Simulation summary

| crystal | symmetry | system | method | remark | result |
|---|---|---|---|---|---|
| otherwise clean 1 ML Ge/Si(001)-(2×1) | - | reaction SiHCl* → SiH* + Cl* (decomposition of an adsorbed fragment; the group's Cl moves to a surface Ge atom that is three or more bonds from its site) bridging neighbouring atoms of two dimers in one row (Ge and Ge), surface cell area 2.36 nm² | transition-state theory on rev-vdW-DF2//r²SCAN+rVV10 | r2SCAN+rVV10 missed its lab check on barriers; a state with two lone dangling bonds may have a lower, spin-polarized form | lg(k/s⁻¹), path start → TS, at 400 °C 6.6; lg(k/s⁻¹), path start → TS, at 600 °C 8.0; lg(k/s⁻¹), path start → TS, at 800 °C 8.9; lg(k/s⁻¹), path start → TS, at 1000 °C 9.6 |
| non-crystalline In–Ga–Zn oxide with [In]:[Ga]:[Zn] = 2:1:1 | - | O atom (bonded to 3 In and 1 Zn; 2.67 Å from the defect) at interstitial H (charge -1; as H on metal; nearest metals Zn at 1.6 Å, In at 1.8 Å, In at 3.2 Å, In at 3.4 Å and Ga at 3.5 Å) | r2SCAN meta-GGA | such values missed their lab check; a learned potential made the glass; usually not the lowest form at this charge; includes a lasting rearrangement of the glass | ¹⁷O C_Q 5.15 MHz; asymmetry parameter η of the electric field gradient tensor 0.10 |
| bromine–rhenium neutral-atom pair in isolation | - | energetically lowest electronic state obtained | scalar-relativistic r²SCAN | - | HOMO eigenvalue at an interatomic distance of 0.8 Å -4.56 eV; HOMO eigenvalue at an interatomic distance of 0.9 Å -4.61 eV; HOMO eigenvalue at an interatomic distance of 1 Å -4.53 eV; HOMO eigenvalue at an interatomic distance of 1.1 Å -3.99 eV; HOMO eigenvalue at an interatomic distance of 1.2 Å -5.13 eV; HOMO eigenvalue at an interatomic distance of 1.3 Å -4.30 eV |
| alpha-SnO | P4/nmm, no. 129 | platinum interstitial | DD-RSH-CAM | a lower state may be missing; a further charge may be stable; this method missed its lab check | sole stable charge state 0.00 e |
| reaction Mo(N(CH3)2)4(NH)* → Mo(N(CH3)2)3(NH)* + N(CH3)2* on Mo/N-terminated β-Mo2N(001) | - | - | harmonic transition-state theory on optB88-vdW//rev-vdW-DF2 | the same calculation in rev-vdW-DF2 missed its lab check on barriers | decadic logarithm of the forward rate coefficient in s⁻¹ at 200 °C 10.0; decadic logarithm of the forward rate coefficient in s⁻¹ at 300 °C 10.6; decadic logarithm of the forward rate coefficient in s⁻¹ at 400 °C 11.0; log10 of the reverse rate constant in s⁻¹ at 300 °C, per site at unit coverages 0.3 |
| hydroxylated monoclinic ZrO₂ (-111) surface with a bridging OH density of 4.5 nm⁻² | - | reaction O-H* + Ru(chd)(CO)3 → O-Ru(CO)3(chd·H)* (Ru(chd)(CO)3 = tricarbonyl(1,3-cyclohexadiene)ruthenium), 1.33 nm² slab cell, gas phase at 10 Pa | transition-state theory on ωB97M-V//r²SCAN+rVV10 | r2SCAN+rVV10 missed its lab check on sticking probabilities; a lower path may exist; with estimated vibrations | lg(k/s⁻¹) for the reaction starting from the adsorbed state, 250 °C -9.6 |
| low-density a-InGaZnO₄ (ρ = 5.53 g/cm³) | - | Zn atom (neighbours O at 1.93, 2.02 and 2.06 Å; H at 1.82 Å; nearest metal Ga at 3.10 Å; 1.82 Å from the defect) at an O vacancy holding one H (charge +1; as H on metal; the missing O was bonded to 1 In, 1 Ga and 1 Zn; nearest metals Zn at 1.9 Å, In at 2.1 Å, Ga at 2.7 Å, Zn at 3.4 Å and Zn at 3.4 Å) | LAK on r²SCAN geometries | such values missed their lab check; a learned potential made the glass; includes a lasting rearrangement of the glass | ⁶⁷Zn quadrupole coupling C_Q (eQV_zz/h) -20.7 MHz; asymmetry parameter η of the electric field gradient tensor 0.43 |
| clean NiAl(110) slab | - | F atom (bonded to 2 Al of the surface; one of 2 alike) of reacted F2 (split into 2 × F (on Al)), coverage 1.08 × 10¹⁴ cm⁻² | PBEsol ΔSCF on r²SCAN+rVV10 geometries | its lab check passed, but had no case like this; other products may be lower | Fermi-referenced F 1s XPS binding energy calibrated to a single measured peak 684.98 eV |